First-principles data

Task: estimate the r²SCAN result for neutral oxygen in an interstitial position in Zn₂ScLa (P4/mmm, No. 123) (32 atoms per supercell).
Answer: density of states within about 0.4 eV of the Fermi energy 0.801 states/eV per atom

Task: estimate the r2SCAN+rVV10 result for phosphorus replacing selenium (next to 1 Ga and 3 Ni) in GaNi₅Se₈ (I-4m2, No. 119) (1-in-16 replacement).
Answer: density of states within about 0.4 eV of the Fermi energy 0.589 states/eV per atom

Q: What does r²SCAN give for a neutral Ti-on-Mo antisite (site 1 of 3) in Zr2TiMo3N6 (P312) (36-atom cell)?
A: The density of states within about 0.4 eV of the Fermi energy is 0.327 states/eV per atom.

Task: estimate the r²SCAN result for a neutral silver monovacancy (site 3 of 3) in CuAg₆ (R-3m, No. 166) (28 atoms per supercell).
Answer: density of states within about 0.4 eV of the Fermi energy 0.258 states/eV per atom